Computed values

threefold-coordinated C atom with one dangling bond and three Si neighbours, near the interface between SiO2 and the polar (0001) and (000-1) faces of 4H-SiC (model no. 4), d = 0.9 Å into 4H-SiC, interface 2: SiO2/C-face 4H-SiC(000-1)
functional: HISS
remark: one site in one model; the same calculation in HSE06 failed its lab check
effective correlation energy U for defect charge q = 0: 2.28 eV

carborundum [F-43m, cubic], lattice C atom given an initial recoil energy, single 39.1 eV recoil along [0.32 -0.48 1] in a 184-atom cell at 0 K, 4-fold Si coordination, launched 26° from the vector to a bonded neighbour, initial line of flight passing 0.8 Å from the Si atom 1.7 Å ahead
functional: r2SCAN molecular dynamics
distance of the primary knock-on atom (PKA) from its initial position at 270.98 fs: 4.53 Å

polar orthorhombic (Pca21) HfO2 with Sn on 18.8% of the cation sites, stress-free, one Hf26Sn6O64 SQS, homogeneous ferroelectric reversal along the tetragonal-mediated path
functional: HSE06 on r2SCAN+rVV10 geometries
remark: the tetragonal structure is distorted
theoretical band gap Eg (at the transition state): 5.41 eV

short-circuited CoAl(110)/wurtzite GaN(0001)/CoAl(110) capacitor, single-domain film of 8 cation layers, abrupt interfaces, CsCl-type CoAl coherently strained to the film
functional: LDA on r2SCAN+rVV10 geometries
remark: not checked against measurements; sensitive to spin
internal electric field along the film normal (positive along the polarization): 4.1 MV/cm